DFT results

cubic In2La6ON (Fm-3m, cubic)
functional: r2SCAN meta-GGA
G: 42.3 GPa
Young's modulus of elasticity: 106 GPa

ZrGeTe4 (Cmc21)
functional: r²SCAN+rVV10
calculated density: 6.23 g/cm³
decomposition energy ΔE_d (compound minus competing phases): -25 meV atom⁻¹
E_coh: 3.94 eV atom⁻¹

orthorhombic Lu2CsF7 (Cmmm, orthorhombic)
functional: r2SCAN meta-GGA
heat of formation: -4.14 eV atom⁻¹

tetragonal SnNi2Ti2 (P4_2/mnm, tetragonal)
functional: r2SCAN meta-GGA
G: 79.6 GPa
Young's modulus of elasticity: 204 GPa

BaRu2P2 (I4/mmm)
functional: r2SCAN meta-GGA
calculated density: 6.69 g/cm³
decomposition energy ΔE_d (compound minus competing phases): -240 meV atom⁻¹
E_coh: 5.36 eV atom⁻¹
N(E_F): 0.32 per eV per atom

Pb2Mg5Se7 (C2/m)
functional: r²SCAN+rVV10
volume per atom: 22.9 Å3/atom

H2Cl2O5 (P1)
functional: r²SCAN+D4
calculated density: 2.05 g/cm³

orthorhombic CuLi3O2 (Pnnm, orthorhombic)
functional: r²SCANh
calculated smallest direct gap: 2.91 eV
calculated density: 3.25 g/cm³
decomposition energy ΔE_d (compound minus competing phases): 69 meV atom⁻¹

BaLaCuO4 (I4mm)
functional: r2SCAN meta-GGA
volume per atom: 14.0 Å3/atom

hexagonal AuLaSi (P6_3/mmc, hexagonal)
functional: r2SCAN meta-GGA
heat of formation: -0.93 eV atom⁻¹

rhombohedral Tl3AsS3 (R3m, rhombohedral)
functional: an optimally tuned hybrid (PBE-based)
tuned short-range Hartree–Fock exchange fraction: 20.8 %
spread of the WF selected for tuning: 5.53 Å²

tetragonal AuCsCl2 (I4/mcm, tetragonal)
functional: DD-r²SCANH with spin-orbit coupling
offset of the lowest direct gap above the band gap computed with DD-r²SCANH: 0.51 eV